InP (indium(III) phosphide) (F-43m, #216), biaxial tension, ε_xx = ε_yy, σ_zz = 0, z ⊥ (110) | r²SCAN | distance between the In-P neighbours that the load stretches most (at 10% biaxial strain) 2.771 Å | distance between the In-P neighbours that the load stretches most (at 12% biaxial strain) 2.826 Å | distance between the In-P neighbours that the load stretches most (at 14% biaxial strain) 2.885 Å | distance between the In-P neighbours that the load stretches most (at 16% biaxial strain) 2.948 Å | distance between the In-P neighbours that the load stretches most (at 18% biaxial strain) 3.016 Å | distance between the In-P neighbours that the load stretches most (at 20% biaxial strain) 3.088 Å